Within r2SCAN+rVV10, hexagonal cesium hafnium zirconium nitride CsHf2Zr2N5 in P63/mmc is found to have a bulk modulus of 166 GPa.
orthorhombic lanthanum tungsten boride LaWB4 in Pbam was studied in r2SCAN+rVV10, where its magnetic moment equals 0.00 μB per atom.
tetragonal lanthanum yttrium aluminum nitride La9YAl2N5 in P4/mmm was studied in DFT-r2SCAN, where its cell volume per atom equals 23.6 Å³ per atom.
Within DFT-r2SCAN, trigonal AsHf4Te7 in P3m1 is found to have a magnetic moment of 0.00 μB per atom.